First-principles data

We ran GGA-PBEsol on orthorhombic RuCoCu₂Al₅(010) surface (Imm2) (18.5-Å-thick slab) and found that its mean distance to the closest neighbouring atom is 2.436 Å, its geometric slab thickness excluding atomic radii is 16.89 Å and its min. internuclear distance is 2.373 Å.

We ran r²SCAN on the (100) surface of La2Au2Ga (P4/mbm) (7.9 Å film) and found that its mean distance to the closest neighbouring atom is 2.872 Å, its geometric slab thickness excluding atomic radii is 6.682 Å and its min. internuclear distance is 2.611 Å.

We ran r²SCAN on tetragonal RhPt(110) surface (I4₁/amd) (8.2-Å-thick slab) and found that its mean distance to the closest neighbouring atom is 2.625 Å, its geometric slab thickness excluding atomic radii is 6.648 Å and its min. internuclear distance is 2.583 Å.

When rhombohedral CaSn₂(11-20) surface (R-3m) (8.8-Å-thick slab) is calculated with r²SCAN, the mean distance to the closest neighbouring atom is 2.984 Å, the geometric slab thickness excluding atomic radii is 6.591 Å and the min. internuclear distance is 2.850 Å.

We ran r²SCAN on cubic MgZrPtPd(110) surface (F-43m) (11.4-Å-thick slab) and found that its mean distance to the closest neighbouring atom is 2.736 Å, its geometric slab thickness excluding atomic radii is 9.461 Å and its min. internuclear distance is 2.657 Å.

When the (100) surface of HfWS4 (P21) (16.9 Å film) is calculated with GGA-PBEsol, the mean distance to the closest neighbouring atom is 2.420 Å, the geometric slab thickness excluding atomic radii is 16.72 Å and the min. internuclear distance is 2.277 Å.

We ran r²SCAN on the (10-11) surface of Au4Zn (R-3m) (10.0 Å film) and found that its mean distance to the closest neighbouring atom is 2.684 Å, its geometric slab thickness excluding atomic radii is 8.990 Å and its min. internuclear distance is 2.562 Å.

When tetragonal CaNi₂Ga₂(100) surface (I4/mmm) (6.1-Å-thick slab) is calculated with r²SCAN, the mean distance to the closest neighbouring atom is 2.489 Å, the geometric slab thickness excluding atomic radii is 4.056 Å and the min. internuclear distance is 2.304 Å.

We ran r²SCAN on the (100) surface of La4RuIr (Cmmm) (18.8 Å film) and found that its mean distance to the closest neighbouring atom is 2.774 Å, its geometric slab thickness excluding atomic radii is 17.98 Å and its min. internuclear distance is 2.494 Å.

We ran r²SCAN on the (110) surface of Nb5S2 (I4/mmm) (11.8 Å film) and found that its mean distance to the closest neighbouring atom is 2.564 Å, its geometric slab thickness excluding atomic radii is 10.06 Å and its min. internuclear distance is 2.443 Å.

When orthorhombic CaAuGa(100) surface (Imm2) (9.0-Å-thick slab) is calculated with r²SCAN, the mean distance to the closest neighbouring atom is 2.741 Å, the geometric slab thickness excluding atomic radii is 6.968 Å and the min. internuclear distance is 2.531 Å.

We ran r²SCAN on the (11-20) surface of Sc2SbS (R3m) (5.6 Å film) and found that its mean distance to the closest neighbouring atom is 2.600 Å, its geometric slab thickness excluding atomic radii is 4.596 Å and its min. internuclear distance is 2.499 Å.